Relaxed structures from a DFT study of interstitial C at the Frank partial of interstitial type in C (Fd-3m)

They can include metastable forms and reference structures, such as a clean host or a free molecule. Learned potentials proposed many of the starting structures, and made any amorphous part.

The defect in the dipole's cell (C625, charge +1, net moment 1 μB), relaxed in r2SCAN:
625
Lattice="13.1884 -13.3421 0.0001 13.2961 13.3421 0.0001 0 0 10.0687" pbc="T T T"
C 16.674 -8.159 0.003
C 16.702 -6.634 0.025
C 12.284 -6.459 0.008
C 18.186 -6.268 0.046
C 9.33 -6.066 0.004
C 13.763 -5.959 0.019
C 9.313 -4.502 0.027
C 13.774 -4.415 0.042
C 10.792 -3.914 0.042
C 18.245 2.123 0.02
C 15.306 3.947 0.033
C 12.333 4.429 0.043
C 16.782 4.554 0.018
C 12.345 5.969 0.02
C 7.927 6.243 0.049
C 13.82 6.477 0.005
C 9.408 6.623 0.029
C 9.437 8.15 0.008
C 18.213 -4.711 0.059
C 19.699 -4.362 0.064
C 15.274 -3.948 0.054
C 19.762 -2.813 0.077
C 15.3 -2.367 0.077
C 10.782 -2.344 0.073
C 7.781 -1.94 0.082
C 16.827 -1.901 0.091
C 12.29 -1.814 0.076
C 12.297 -0.246 0.101
C 16.74 -0.168 0.097
C 13.795 0.265 0.092
C 18.026 0.667 0.082
C 13.808 1.835 0.07
C 9.318 1.922 0.121
C 10.818 2.391 0.09
C 15.308 2.379 0.056
C 6.37 2.739 0.09
C 10.84 3.956 0.061
C 6.424 4.317 0.069
C 7.9 4.683 0.066
C 19.105 -0.196 0.165
C 9.327 0.306 0.185
C 7.851 -0.164 0.292
C 5.331 -0.9 1.01
C 3.877 -0.72 1.077
C 22.284 -0.705 1.149
C 3.867 0.714 1.099
C 22.297 0.743 1.149
C 20.876 0.959 1.126
C 13.001 -12.575 1.171
C 15.848 -10.584 1.209
C 11.588 -10.526 1.204
C 13.009 -10.006 1.213
C 8.639 -8.686 1.229
C 13.015 -8.492 1.238
C 10.094 -8.061 1.239
C 14.476 -8.012 1.249
C 7.135 -6.295 1.245
C 7.116 -4.742 1.246
C 4.121 -3.13 1.193
C 21.963 -3.119 1.24
C 23.458 -2.757 1.22
C 5.55 -2.386 1.184
C 23.601 -1.258 1.172
C 2.532 1.26 1.15
C 24.919 1.28 1.173
C 20.571 2.428 1.212
C 4.156 3.113 1.226
C 21.993 3.161 1.209
C 18.972 6.332 1.244
C 16.014 8.089 1.232
C 13.093 8.504 1.236
C 17.472 8.717 1.22
C 13.1 10.018 1.211
C 14.521 10.541 1.195
C 14.492 12.076 1.16
C 13.112 12.586 1.171
C 17.394 -8.73 1.259
C 18.915 -6.862 1.307
C 10.074 -6.532 1.259
C 14.494 -6.49 1.273
C 15.979 -6.061 1.286
C 11.544 -5.961 1.271
C 20.422 -4.959 1.308
C 16.005 -4.508 1.307
C 11.539 -4.414 1.294
C 17.495 -4.1 1.32
C 8.567 -4.031 1.289
C 13.033 -3.892 1.305
C 8.535 -2.415 1.329
C 13.041 -2.336 1.327
C 10.036 -1.83 1.342
C 14.555 -1.833 1.337
C 11.561 1.851 1.348
C 16.052 1.881 1.335
C 13.066 2.353 1.329
C 17.538 2.512 1.326
C 13.074 3.909 1.306
C 8.62 4.088 1.334
C 17.527 4.095 1.289
C 14.564 4.438 1.291
C 10.108 4.509 1.315
C 18.99 4.783 1.25
C 5.698 4.929 1.306
C 14.561 5.983 1.268
C 10.132 6.058 1.292
C 11.615 6.496 1.275
C 16.03 6.563 1.255
C 7.202 6.837 1.309
C 11.634 8.018 1.251
C 8.721 8.719 1.266
C 17.548 -2.499 1.356
C 19.069 -2.178 1.436
C 14.548 -0.257 1.356
C 10.061 -0.233 1.405
C 11.556 0.278 1.371
C 16.036 0.282 1.376
C 7.085 2.093 1.42
C 8.583 2.498 1.371
C 19.171 -0.608 1.68
C 7.121 0.435 1.664
C 5.732 -0.066 2.159
C 20.461 0.042 2.238
C 4.636 1.047 2.346
C 13.674 -12.063 2.434
C 3.356 -2.725 2.439
C 3.25 -1.239 2.368
C 21.528 -1.052 2.397
C 1.861 -0.751 2.406
C 24.27 -0.749 2.434
C 1.855 0.757 2.414
C 24.27 0.763 2.434
C 22.894 1.258 2.416
C 12.446 12.072 2.439
C 13.712 -10.525 2.467
C 10.87 -10.028 2.47
C 15.155 -10.046 2.475
C 10.839 -8.525 2.492
C 15.192 -8.548 2.502
C 16.675 -8.156 2.52
C 12.288 -7.984 2.502
C 7.869 -6.734 2.504
C 16.704 -6.63 2.541
C 12.285 -6.459 2.524
C 9.33 -6.067 2.521
C 13.763 -5.959 2.536
C 9.313 -4.502 2.543
C 6.38 -4.312 2.492
C 6.322 -2.756 2.479
C 21.268 -2.529 2.498
C 4.863 2.518 2.478
C 22.759 2.745 2.459
C 19.789 2.786 2.486
C 19.728 4.345 2.497
C 16.787 4.543 2.543
C 21.189 5.072 2.493
C 12.346 5.969 2.538
C 16.774 6.102 2.519
C 13.821 6.476 2.523
C 9.408 6.623 2.547
C 18.239 6.765 2.502
C 13.82 8.001 2.5
C 9.438 8.15 2.526
C 18.216 8.299 2.487
C 10.919 8.55 2.507
C 15.268 8.546 2.486
C 10.959 10.049 2.482
C 15.241 10.048 2.459
C 12.4 10.534 2.468
C 18.187 -6.261 2.562
C 18.217 -4.7 2.577
C 13.774 -4.418 2.558
C 19.702 -4.353 2.591
C 15.271 -3.951 2.569
C 10.793 -3.914 2.559
C 19.767 -2.798 2.616
C 15.296 -2.383 2.592
C 10.784 -2.344 2.589
C 7.781 -1.94 2.599
C 16.801 -1.92 2.611
C 12.293 -1.814 2.592
C 16.807 -0.3 2.645
C 12.303 -0.248 2.617
C 13.808 0.263 2.612
C 13.814 1.832 2.592
C 9.318 1.921 2.639
C 18.342 1.981 2.556
C 10.819 2.391 2.607
C 15.316 2.374 2.585
C 6.37 2.739 2.607
C 15.31 3.942 2.557
C 10.84 3.955 2.579
C 6.424 4.317 2.586
C 12.334 4.429 2.561
C 7.9 4.684 2.583
C 7.927 6.243 2.567
C 18.297 0.14 2.718
C 9.327 0.306 2.702
C 7.851 -0.164 2.809
C 5.331 -0.9 3.527
C 3.876 -0.72 3.595
C 3.867 0.714 3.617
C 22.249 0.728 3.636
C 20.792 0.897 3.567
C 13.003 -12.575 3.696
C 15.848 -10.584 3.727
C 11.588 -10.527 3.724
C 13.009 -10.006 3.732
C 8.635 -8.695 3.745
C 4.121 -3.13 3.71
C 23.457 -2.757 3.74
C 5.55 -2.386 3.701
C 23.593 -1.257 3.694
C 22.268 -0.712 3.659
C 2.532 1.26 3.669
C 24.921 1.278 3.698
C 20.558 2.396 3.712
C 4.156 3.113 3.743
C 21.987 3.147 3.724
C 16.014 8.088 3.749
C 17.472 8.717 3.737
C 13.101 10.018 3.73
C 14.521 10.542 3.714
C 14.493 12.076 3.68
C 13.114 12.586 3.693
C 17.394 -8.73 3.776
C 13.014 -8.492 3.755
C 10.092 -8.066 3.756
C 14.475 -8.013 3.766
C 18.914 -6.861 3.823
C 10.072 -6.534 3.776
C 14.493 -6.491 3.789
C 7.135 -6.298 3.761
C 15.978 -6.061 3.803
C 11.543 -5.963 3.788
C 20.42 -4.957 3.825
C 7.116 -4.743 3.763
C 16.001 -4.511 3.823
C 11.538 -4.416 3.811
C 17.491 -4.1 3.838
C 8.567 -4.032 3.806
C 13.031 -3.895 3.821
C 21.963 -3.121 3.757
C 8.535 -2.416 3.846
C 13.039 -2.339 3.844
C 16.08 1.845 3.841
C 13.069 2.351 3.847
C 17.579 2.428 3.825
C 13.075 3.907 3.823
C 17.543 4.06 3.796
C 14.566 4.435 3.809
C 10.108 4.508 3.832
C 18.992 4.771 3.763
C 5.698 4.929 3.823
C 14.562 5.982 3.786
C 10.132 6.058 3.809
C 18.973 6.326 3.76
C 11.615 6.496 3.792
C 16.032 6.561 3.771
C 7.202 6.838 3.826
C 11.634 8.018 3.769
C 13.093 8.504 3.754
C 8.721 8.719 3.784
C 17.53 -2.505 3.869
C 19.031 -2.118 3.926
C 10.036 -1.83 3.858
C 14.55 -1.842 3.852
C 14.559 -0.268 3.87
C 10.061 -0.234 3.921
C 16.065 0.243 3.887
C 11.558 0.277 3.887
C 11.562 1.85 3.865
C 7.085 2.092 3.936
C 8.583 2.497 3.888
C 8.62 4.088 3.85
C 18.999 -0.449 4.164
C 7.12 0.435 4.181
C 5.732 -0.066 4.676
C 20.376 0.06 4.706
C 3.25 -1.239 4.886
C 21.474 -1.05 4.894
C 1.861 -0.751 4.925
C 1.855 0.757 4.933
C 24.245 0.761 4.946
C 4.636 1.047 4.864
C 22.852 1.25 4.921
C 13.673 -12.064 4.954
C 13.711 -10.526 4.985
C 10.863 -10.033 4.987
C 15.154 -10.047 4.992
C 10.835 -8.528 5.009
C 15.191 -8.549 5.02
C 16.674 -8.158 5.036
C 12.285 -7.987 5.019
C 7.868 -6.736 5.02
C 12.283 -6.462 5.041
C 9.329 -6.069 5.038
C 6.381 -4.313 5.008
C 6.323 -2.756 4.995
C 3.356 -2.725 4.956
C 21.249 -2.526 5.007
C 24.256 -0.75 4.953
C 4.863 2.518 4.995
C 22.747 2.739 4.974
C 19.783 2.771 5.002
C 19.728 4.337 5.01
C 16.793 4.529 5.049
C 21.186 5.068 5.009
C 16.776 6.096 5.03
C 13.82 6.477 5.039
C 18.239 6.763 5.015
C 13.82 8.001 5.016
C 9.437 8.149 5.043
C 18.216 8.298 5.002
C 10.918 8.55 5.025
C 15.268 8.547 5.002
C 10.956 10.049 5
C 15.241 10.049 4.976
C 12.397 10.535 4.987
C 12.437 12.073 4.959
C 16.702 -6.632 5.058
C 18.185 -6.264 5.077
C 13.76 -5.962 5.052
C 18.211 -4.704 5.089
C 9.312 -4.503 5.06
C 13.77 -4.422 5.074
C 19.69 -4.345 5.095
C 15.265 -3.957 5.086
C 10.791 -3.915 5.076
C 19.742 -2.766 5.114
C 15.286 -2.391 5.11
C 10.782 -2.346 5.105
C 7.781 -1.94 5.115
C 16.787 -1.932 5.132
C 12.29 -1.817 5.108
C 12.302 -0.25 5.131
C 13.807 0.258 5.124
C 13.818 1.827 5.104
C 18.331 1.962 5.1
C 10.818 2.39 5.123
C 15.328 2.358 5.094
C 6.369 2.739 5.124
C 15.315 3.933 5.068
C 10.84 3.955 5.095
C 6.424 4.316 5.103
C 12.333 4.429 5.077
C 7.9 4.682 5.099
C 12.345 5.969 5.054
C 7.927 6.24 5.082
C 9.408 6.622 5.064
C 16.779 -0.308 5.189
C 9.326 0.306 5.219
C 9.318 1.921 5.155
C 7.851 -0.165 5.325
C 18.248 0.15 5.301
C 5.331 -0.9 6.044
C 3.877 -0.72 6.112
C 3.867 0.714 6.134
C 20.754 0.905 6.093
C 12.993 -12.576 6.211
C 15.848 -10.585 6.244
C 11.582 -10.529 6.24
C 13.005 -10.008 6.249
C 4.121 -3.13 6.226
C 5.55 -2.386 6.218
C 23.566 -1.254 6.207
C 22.225 -0.712 6.17
C 22.211 0.725 6.151
C 2.533 1.26 6.186
C 24.904 1.277 6.212
C 20.547 2.402 6.235
C 21.98 3.147 6.242
C 13.099 10.018 6.247
C 14.52 10.542 6.231
C 14.49 12.076 6.198
C 13.107 12.586 6.21
C 8.632 -8.695 6.262
C 17.393 -8.731 6.293
C 13.011 -8.495 6.272
C 10.089 -8.067 6.272
C 14.473 -8.016 6.283
C 18.913 -6.865 6.338
C 10.071 -6.535 6.292
C 14.489 -6.495 6.306
C 7.135 -6.297 6.277
C 15.974 -6.067 6.32
C 11.541 -5.964 6.305
C 20.416 -4.964 6.331
C 7.116 -4.743 6.279
C 15.994 -4.52 6.34
C 11.536 -4.418 6.328
C 8.567 -4.032 6.323
C 13.027 -3.899 6.338
C 21.955 -3.121 6.269
C 23.447 -2.756 6.254
C 17.57 2.445 6.345
C 4.155 3.112 6.26
C 13.074 3.908 6.336
C 17.537 4.076 6.309
C 14.564 4.437 6.319
C 10.108 4.509 6.349
C 18.991 4.774 6.277
C 5.697 4.928 6.339
C 14.561 5.983 6.298
C 10.132 6.058 6.326
C 18.973 6.329 6.274
C 11.614 6.496 6.309
C 16.031 6.563 6.282
C 7.201 6.834 6.337
C 11.633 8.018 6.286
C 16.013 8.089 6.263
C 13.092 8.504 6.271
C 8.717 8.718 6.298
C 17.472 8.717 6.253
C 17.483 -4.113 6.353
C 17.516 -2.527 6.379
C 8.535 -2.416 6.363
C 13.033 -2.343 6.361
C 19.024 -2.145 6.42
C 10.035 -1.831 6.375
C 14.537 -1.849 6.369
C 14.539 -0.271 6.388
C 10.06 -0.234 6.437
C 16.033 0.232 6.409
C 11.554 0.276 6.402
C 11.559 1.85 6.379
C 16.069 1.845 6.363
C 13.065 2.351 6.359
C 8.583 2.497 6.405
C 8.62 4.088 6.367
C 7.085 2.092 6.453
C 18.963 -0.486 6.663
C 7.121 0.435 6.698
C 5.733 -0.066 7.193
C 20.33 0.05 7.246
C 3.25 -1.24 7.402
C 21.444 -1.053 7.423
C 1.861 -0.751 7.44
C 1.854 0.757 7.447
C 4.636 1.047 7.381
C 22.832 1.249 7.438
C 13.671 -12.064 7.467
C 13.71 -10.527 7.5
C 10.86 -10.034 7.503
C 15.153 -10.048 7.509
C 15.19 -8.55 7.537
C 10.833 -8.529 7.526
C 12.283 -7.989 7.536
C 7.868 -6.732 7.537
C 6.381 -4.312 7.525
C 6.323 -2.756 7.513
C 3.356 -2.725 7.473
C 21.244 -2.537 7.524
C 24.24 -0.748 7.466
C 24.231 0.761 7.461
C 4.863 2.518 7.512
C 22.74 2.739 7.49
C 19.776 2.794 7.522
C 19.728 4.355 7.529
C 21.187 5.074 7.526
C 16.771 6.107 7.541
C 18.238 6.766 7.531
C 13.82 8.001 7.533
C 18.216 8.299 7.518
C 15.268 8.546 7.518
C 10.915 8.551 7.541
C 15.241 10.048 7.493
C 10.951 10.052 7.516
C 12.393 10.536 7.502
C 12.428 12.074 7.472
C 16.673 -8.16 7.554
C 16.699 -6.637 7.575
C 12.281 -6.464 7.559
C 18.183 -6.271 7.594
C 9.329 -6.068 7.555
C 13.756 -5.966 7.57
C 18.208 -4.718 7.603
C 9.312 -4.503 7.578
C 13.765 -4.428 7.592
C 19.694 -4.373 7.594
C 15.255 -3.968 7.604
C 10.791 -3.915 7.593
C 19.746 -2.834 7.596
C 15.268 -2.408 7.626
C 10.782 -2.345 7.624
C 16.753 -1.967 7.643
C 7.781 -1.94 7.633
C 12.288 -1.816 7.626
C 12.294 -0.248 7.648
C 13.789 0.262 7.637
C 13.805 1.833 7.617
C 18.32 2.075 7.618
C 10.818 2.391 7.64
C 15.306 2.377 7.6
C 6.37 2.739 7.641
C 15.305 3.947 7.577
C 10.84 3.955 7.612
C 6.424 4.317 7.62
C 12.333 4.429 7.593
C 16.782 4.556 7.557
C 7.899 4.683 7.616
C 12.345 5.969 7.57
C 7.926 6.242 7.599
C 13.82 6.477 7.555
C 9.407 6.623 7.581
C 9.435 8.151 7.56
C 16.718 -0.345 7.695
C 9.327 0.306 7.736
C 9.318 1.922 7.672
C 7.851 -0.164 7.843
C 18.183 -0.038 7.823
C 5.331 -0.9 8.561
C 3.877 -0.72 8.628
C 12.996 -12.576 8.722
C 4.121 -3.13 8.744
C 5.55 -2.386 8.735
C 23.558 -1.249 8.724
C 22.211 -0.704 8.696
C 3.867 0.714 8.65
C 22.197 0.732 8.675
C 20.724 0.922 8.662
C 2.532 1.26 8.702
C 24.91 1.278 8.722
C 14.52 10.541 8.747
C 14.491 12.076 8.711
C 13.109 12.586 8.722
C 15.848 -10.585 8.761
C 11.584 -10.528 8.755
C 13.006 -10.008 8.765
C 8.632 -8.691 8.78
C 17.394 -8.731 8.811
C 13.012 -8.494 8.789
C 10.09 -8.065 8.79
C 14.472 -8.016 8.801
C 10.072 -6.533 8.81
C 14.488 -6.496 8.824
C 7.135 -6.294 8.795
C 15.972 -6.071 8.839
C 11.542 -5.963 8.823
C 7.116 -4.741 8.797
C 11.537 -4.416 8.847
C 8.567 -4.031 8.84
C 21.955 -3.115 8.79
C 23.445 -2.752 8.77
C 20.54 2.42 8.758
C 17.528 2.549 8.827
C 4.156 3.112 8.777
C 21.981 3.152 8.76
C 17.518 4.112 8.813
C 14.562 4.44 8.838
C 18.989 4.788 8.794
C 14.56 5.984 8.817
C 10.132 6.058 8.843
C 18.973 6.335 8.792
C 11.615 6.496 8.826
C 16.03 6.564 8.802
C 11.633 8.018 8.803
C 16.013 8.089 8.782
C 13.092 8.504 8.787
C 8.717 8.721 8.818
C 17.472 8.717 8.77
C 13.099 10.018 8.763
C 18.913 -6.864 8.857
C 20.419 -4.962 8.852
C 15.99 -4.526 8.859
C 17.478 -4.135 8.873
C 13.029 -3.896 8.857
C 17.492 -2.562 8.887
C 8.535 -2.415 8.88
C 13.035 -2.339 8.881
C 19.057 -2.278 8.875
C 10.035 -1.83 8.893
C 14.541 -1.84 8.888
C 14.521 -0.258 8.899
C 11.554 0.278 8.921
C 15.985 0.268 8.896
C 11.559 1.851 8.898
C 16.04 1.884 8.851
C 13.063 2.354 8.877
C 8.583 2.498 8.922
C 13.073 3.909 8.855
C 8.62 4.088 8.885
C 10.108 4.509 8.867
C 5.698 4.928 8.857
C 7.201 6.836 8.857
C 18.85 -0.852 8.96
C 10.06 -0.233 8.956
C 7.085 2.093 8.971
C 7.121 0.435 9.215
C 5.732 -0.066 9.71
C 3.25 -1.24 9.918
C 4.636 1.047 9.898
C 13.672 -12.064 9.982
C 13.711 -10.526 10.017
C 10.866 -10.03 10.019
C 15.154 -10.047 10.026
C 10.837 -8.525 10.043
C 6.38 -4.312 10.043
C 6.322 -2.756 10.03
C 3.356 -2.725 9.99
C 21.478 -1.026 9.977
C 1.861 -0.751 9.956
C 24.256 -0.748 9.977
C 20.46 0.207 9.958
C 1.855 0.757 9.963
C 24.252 0.763 9.969
C 22.866 1.257 9.954
C 4.863 2.518 10.03
C 22.751 2.745 10.006
C 19.778 2.809 10.04
C 19.725 4.355 10.049
C 21.187 5.076 10.045
C 18.216 8.3 10.038
C 15.268 8.546 10.036
C 15.241 10.048 10.01
C 10.955 10.051 10.031
C 12.397 10.535 10.017
C 12.438 12.073 9.983
C 15.191 -8.549 10.054
C 12.287 -7.985 10.053
C 7.868 -6.731 10.055
C 21.251 -2.521 10.052
C 16.771 6.106 10.067
C 18.238 6.767 10.052
C 13.82 8.001 10.05
C 10.917 8.551 10.057
